Simulation summary

1. CaPdH2 in P4/mmm, no. 123: DFT (PBE) ρ 5.03 g/cm3, signed distance to the hull of all other phases (positive above) 3 meV/atom, atomisation energy per atom 3.09 eV per atom, electronic DOS g(EF) 0.26 per eV per atom
2. LiVN2 in Pna21, no. 33: r2SCAN meta-GGA ρ 3.18 g/cm3, signed distance to the hull of all other phases (positive above) -1 meV/atom, atomisation energy per atom 4.97 eV per atom
3. NiAs-type MgS: r2SCAN meta-GGA ρ 2.65 g/cm3, signed distance to the hull of all other phases (positive above) 31 meV/atom, atomisation energy per atom 3.98 eV per atom [observed: MgS (Fm-3m): cohesive energy = 739 kJ/mol (heats of formation); MgS (cubic, Fm-3m): density = 2.68 g/cm³ (theoretical density)]
4. CoMn2F6 in C2/c, no. 15: r2SCAN+U ρ 4.40 g/cm3
5. cubic EuHfO3: r2SCAN meta-GGA ρ 9.03 g/cm3, signed distance to the hull of all other phases (positive above) 60 meV/atom, atomisation energy per atom 6.97 eV per atom
6. RbTaS3 in Pnma, no. 62: r2SCAN+rVV10 ρ 4.45 g/cm3, signed distance to the hull of all other phases (positive above) -26 meV/atom, atomisation energy per atom 5.01 eV per atom
7. Pr6Fe13Ge in I4/mcm: r2SCAN meta-GGA ρ 7.11 g/cm3, signed distance to the hull of all other phases (positive above) 32 meV/atom, electronic DOS g(EF) 0.74 per eV per atom
8. Lu2CdO4 in Fd-3m, no. 227: r2SCAN meta-GGA ρ 8.54 g/cm3, atomisation energy per atom 6.08 eV per atom